With r²SCAN, we obtain for the Σ83 (735)[11-2] symmetric tilt grain boundary in fluorite CoSi2 (remark: may depend on the cell's size) a shortest Co–Co interatomic distance of 2.52 Å, a shortest Co-Si contact of 2.16 Å and a shortest Si–Si interatomic distance of 2.28 Å.